DFT results

## Zr(NMe2)4 adsorbed on Si(110), with one H on each top Si atom, coverage 0.80 per nm², intact
rev-vdW-DF2//r2SCAN+rVV10 results
remark: not checked against measurements
adsorption energy (negative if bound): -0.57 eV

## trisilylamine adsorbed on amorphous SiO2 with 4.1 Si-CH3 per nm², coverage 0.69 per nm², intact
r2SCAN+rVV10 results
remark: not checked against measurements; one small patch, and a learned potential made the glass
adsorption energy (negative if bound): -0.55 eV

## Ti(OMe)4 adsorbed on bare Mo(110), coverage 0.89 per nm², intact
rev-vdW-DF2 results
remark: the same calculation in r2SCAN+rVV10 missed its lab check; counts from the monomer, though the vapour can be largely dimers
adsorption energy (negative if bound): -3.00 eV

## SnH₄ adsorbed on hydroxylated α-Al₂O₃(0001) with 15.3 × 10¹⁴ bridging OH per cm², coverage 0.73 per nm², intact
r2SCAN+rVV10 results
remark: not checked against measurements
adsorption energy (negative if bound): -0.39 eV

## Mo(CO)₆ adsorbate on monoclinic HfO₂(001) bearing 7.6 bridging F per nm² from fluorination, coverage 0.95 per nm², intact
ωB97M-V//r2SCAN+rVV10 results
remark: not checked against measurements; one of several forms of this termination; the surface is metastable, as it has a lower form
adsorption energy (negative if bound): -1.03 eV

## Ru(PhEt)(chd) adsorbed on Ru(10-11), PhEt: ethylbenzene, chd: 1,3-cyclohexadiene
r2SCAN+rVV10//rev-vdW-DF2 results
remark: the same calculation in rev-vdW-DF2 missed its lab check
adsorption energy (negative if bound): -2.58 eV
formation energy (against Ru(s), CH4(g) and H2(g)): 14.09 eV